Calculated properties

| Crystal | Space group | Method | Net moment [μB/atom] |
|---|---|---|---|
| Zn₂Ir₃Ta₂ | I4/mmm | r2SCAN | 0.00 |